DFT results

According to HSE12, Ti2ZrCoRh2 [I4mm] has a density of states N(E) averaged over approximately E_F ± 0.4 eV of 0.349 states/eV per atom and a spin polarization around the Fermi energy of 23.99 %.

At the SCAN level, an Ag-on-Ru substitution (AgRu) (site 2 of 3) in Ru5Ni3 [P-6m2] (with 20% silver) shows a density of states N(E) averaged over approximately E_F ± 0.4 eV of 1.162 states/eV per atom.